Simulation summary

Br6 Hg1 Ru1 (C2/m, monoclinic) | r²SCAN+rVV10 | E_form -0.4 eV/atom
Co2 Pt1 Sc4 (R-3m, rhombohedral) | r²SCAN | E_form -0.5 eV/atom
Se6 Sn2 Tl3 Y1 (C2/m, monoclinic) | r²SCAN+rVV10 | E_form -0.8 eV/atom
Cu3 Ga2 Hf2 Ni1 (P3m1, trigonal) | r²SCAN | E_form -0.4 eV/atom
Bi1 Br8 Cs1 Pb2 (P2/m, monoclinic) | r²SCAN+rVV10 | E_form -1.1 eV/atom
Au2 Pt1 Sc4 Zn1 (R-3m, rhombohedral) | r²SCAN | E_form -0.9 eV/atom
Ba4AsPBr2 (P2/m) | r²SCAN+rVV10 | E_form -1.9 eV/atom
In2 La1 Pu1 Te4 (P2/m, monoclinic) | r²SCAN+rVV10 | E_form -1.1 eV/atom
Sr2YTaO6 (Fm-3m) | r²SCAN | E_form -3.4 eV/atom
La6Au3N (P21/c) | r²SCAN | E_form -0.8 eV/atom
B6 Ca1 Cr2 (Immm, orthorhombic) | r²SCAN | E_form -0.4 eV/atom
Nd5Pm3N8 (R-3m) | r²SCAN | E_form -1.6 eV/atom
La2 Pt3 Sn1 (P63/mmc, hexagonal) | r²SCAN | E_form -1.1 eV/atom
Au1 Pd4 Pt4 (I4/mmm, tetragonal) | r²SCAN | E_form 0.0 eV/atom
Pm5Re2O12 (C2/m) | r²SCAN | E_form -3.1 eV/atom
Au1 Ga2 Ni2 (P4/mbm, tetragonal) | r²SCAN | E_form -0.3 eV/atom
Ba1 Ge1 In1 (P63/mmc, hexagonal) | r²SCAN | E_form -0.6 eV/atom
Cu1 O8 Pt3 (R-3m, rhombohedral) | r²SCAN+U+rVV10 | E_form -0.5 eV/atom
Cu8 In2 Zn1 (Immm, orthorhombic) | r²SCAN | E_form 0.0 eV/atom
Ac2 Mn2 S5 (C2/m, monoclinic) | r²SCAN | E_form -1.9 eV/atom
Zr4TiN5 (I4/m) | r²SCAN | E_form -1.9 eV/atom
Cu1 F6 Fr2 (I4/mmm, tetragonal) | r²SCAN | E_form -2.2 eV/atom
SrYFe2O6 (Pmn21) | r²SCAN+U | E_form -2.5 eV/atom
Cu4 Fe1 Ni15 (P4/mmm, tetragonal) | r²SCAN | E_form 0.0 eV/atom